DFT results

When the gas-phase dissociation AlMe3(AsH3)⁺ → AlMe2(AsH3)⁺ + CH3 is calculated with ωB97M-V//ωB97X-D3(BJ) (remark: not checked against measurements), the dissociation energy at 0 K is 0.57 eV.

When the gas-phase dissociation GeMe3(OiPr)⁺ → GeMe3⁺ + OiPr is calculated with ωB97M-V//ωB97X-D3(BJ) (remark: not checked against measurements), the dissociation energy at 0 K is 1.62 eV.

When the gas-phase dissociation HfCp(NMe2)3⁺ → Hf(NMe2)3 + Cp⁺ is calculated with ωB97M-V//ωB97X-D3(BJ) (remark: not checked against measurements), the dissociation energy at 0 K is 6.02 eV.

When the gas-phase dissociation Me2SO⁺ → CH3SO + CH3⁺ (parent molecule: dimethyl sulfoxide) is calculated with ωB97M-V//ωB97X-D3(BJ) (remark: not checked against measurements), the dissociation energy at 0 K is 3.24 eV.

When the gas-phase dissociation Ni(CO)(PMe3)⁺ → Ni(CO)⁺ + PMe3 is calculated with ωB97M-V//ωB97X-D3(BJ) (remark: not checked against measurements; far from the other functionals; the double hybrid and the other functionals disagree), the dissociation energy at 0 K is 3.04 eV.

We ran ωB97M-V//ωB97X-D3(BJ) on the gas-phase dissociation SiHClBr⁺ → SiHBr⁺ + Cl (remark: not checked against measurements) and found that its dissociation energy at 0 K is 4.63 eV.

When the gas-phase dissociation COBr2⁺ (in loosely held pieces) → COBr⁺ + Br is calculated with ωB97M-V//ωB97X-D3(BJ) (remark: not checked against measurements), the dissociation energy at 0 K is 0.22 eV.

We ran ωB97M-V//ωB97X-D3(BJ) on the unimolecular decomposition Co(CO)(NO)(N2)⁻ → CO + Co(NO)(N2)⁻ in vacuum (remark: not checked against measurements; the double hybrid and the other functionals disagree; spin-contaminated) and found that its dissociation energy at 0 K is 1.35 eV.

We ran ωB97M-V//ωB97X-D3(BJ) on SnI2⁻ formation by gas-phase elimination of atomic F from SnFI2⁻ (remark: not checked against measurements) and found that its dissociation energy at 0 K is 5.20 eV.

When the gas-phase dissociation ZnMe(O2CH)⁻ → Zn(O2CH)⁻ (rearranged) + CH3 is calculated with ωB97M-V//ωB97X-D3(BJ) (remark: not checked against measurements), the dissociation energy at 0 K is 1.27 eV.

We ran ωB97M-V//ωB97X-D3(BJ) on the gas-phase dissociation MgCl(NHtBu)⁻ → Mg(NHtBu)⁻ + Cl (remark: not checked against measurements) and found that its dissociation energy at 0 K is 4.37 eV.

We ran ωB97M-V//ωB97X-D3(BJ) on the gas-phase dissociation Cu(acac)(NCMe)⁺ → Cu(NCMe) + acac⁺ (rearranged) (NCMe: acetonitrile, acac: acetylacetonato) (remark: not checked against measurements; the double hybrid and the other functionals disagree) and found that its dissociation energy at 0 K is 5.91 eV.

When the gas-phase dissociation HfCpH2⁻ → HfH2⁻ + Cp is calculated with ωB97M-V//ωB97X-D3(BJ) (remark: not checked against measurements; a ground state's spin is unsure), the dissociation energy at 0 K is 4.59 eV.

We ran ωB97M-V//ωB97X-D3(BJ) on the gas-phase dissociation SnMe2Et⁻ → SnMe2⁻ + C2H5 (remark: not checked against measurements) and found that its dissociation energy at 0 K is 2.34 eV.

We ran ωB97M-V//ωB97X-D3(BJ) on the gas-phase dissociation WMe⁻ → W + CH3⁻ (remark: not checked against measurements; a ground state's spin is unsure) and found that its dissociation energy at 0 K is 3.57 eV.

We ran ωB97M-V//ωB97X-D3(BJ) on NbCl5⁺ formation via neutral loss of CO from NbCl5(CO)⁺ in the gas phase (remark: not checked against measurements) and found that its dissociation energy at 0 K is 0.50 eV.

When the gas-phase dissociation Al2Me6⁺ → AlMe3⁺ + AlMe3 is calculated with ωB97M-V//ωB97X-D3(BJ) (remark: not checked against measurements), the dissociation energy at 0 K is 1.31 eV.

When the gas-phase dissociation CH2=CHCN⁺ → C2H3⁺ + CN (parent molecule: acrylonitrile) is calculated with ωB97M-V//ωB97X-D3(BJ) (remark: not checked against measurements), the dissociation energy at 0 K is 3.75 eV.

When the gas-phase dissociation NHEt⁻ → C2H5⁻ + NH (parent molecule: ethylaminyl radical) is calculated with ωB97M-V//ωB97X-D3(BJ) (remark: not checked against measurements), the dissociation energy at 0 K is 4.13 eV.

We ran ωB97M-V//ωB97X-D3(BJ) on GaH⁺ formation from gaseous GaH2⁺ by neutral loss of H (remark: not checked against measurements) and found that its dissociation energy at 0 K is 3.11 eV.

We ran ωB97M-V//ωB97X-D3(BJ) on the gas-phase dissociation SnH2(thf)⁺ (in loosely held pieces) → SnH2⁺ (as loosely held pieces) + THF (thf: tetrahydrofuran) (remark: not checked against measurements) and found that its dissociation energy at 0 K is 1.74 eV.

We ran ωB97M-V//ωB97X-D3(BJ) on NI2⁺ → I⁺ + NI in the gas phase (remark: not checked against measurements; a ground state's spin is unsure) and found that its dissociation energy at 0 K is 2.57 eV.

When the unimolecular decomposition MoF(OH)⁻ → OH + MoF⁻ in vacuum is calculated with ωB97M-V//ωB97X-D3(BJ) (remark: not checked against measurements; a ground state's spin is unsure), the dissociation energy at 0 K is 4.16 eV.

We ran ωB97M-V//ωB97X-D3(BJ) on the unimolecular decomposition GeH(NH2)⁻ → NH2 + GeH⁻ in vacuum (remark: not checked against measurements) and found that its dissociation energy at 0 K is 2.78 eV.

We ran ωB97M-V//ωB97X-D3(BJ) on the gas-phase dissociation SiI(OMe)⁻ → Si(OMe) + I⁻ (remark: not checked against measurements) and found that its dissociation energy at 0 K is 0.96 eV.

We ran ωB97M-V//ωB97X-D3(BJ) on the gas-phase dissociation RuMeCl2⁻ → RuMeCl⁻ + Cl (remark: not checked against measurements) and found that its dissociation energy at 0 K is 4.05 eV.

When the gas-phase dissociation SiH2MeCl⁻ → SiHMeCl⁻ + H is calculated with ωB97M-V//ωB97X-D3(BJ) (remark: not checked against measurements; the ion is at best metastable), the dissociation energy at 0 K is 1.66 eV.

When the gas-phase dissociation AlMe(NH2)2⁺ → AlMe(NH2) + NH2⁺ is calculated with ωB97M-V//ωB97X-D3(BJ) (remark: not checked against measurements), the dissociation energy at 0 K is 6.86 eV.

When the gas-phase dissociation GeCl3(OPh)⁺ → GeCl3 + OPh⁺ is calculated with ωB97M-V//ωB97X-D3(BJ) (remark: not checked against measurements), the dissociation energy at 0 K is 3.06 eV.

When the gas-phase dissociation InMe2(nBu)⁺ → InMe2⁺ + nBu is calculated with ωB97M-V//ωB97X-D3(BJ) (remark: not checked against measurements), the dissociation energy at 0 K is 0.90 eV.

We ran ωB97M-V//ωB97X-D3(BJ) on the gas-phase dissociation GeCl3(dmae)⁻ (rearranged) → GeCl3 + dmae⁻ (dmae: 2-dimethylaminoethoxo) (remark: not checked against measurements) and found that its dissociation energy at 0 K is 3.57 eV.

When the gas-phase dissociation ZrCl3(Me-amd)⁻ → ZrCl2(Me-amd)⁻ + Cl (Me-amd: N,N'-dimethylacetamidinato) is calculated with ωB97M-V//ωB97X-D3(BJ) (remark: not checked against measurements; a ground state's spin is unsure), the dissociation energy at 0 K is 5.25 eV.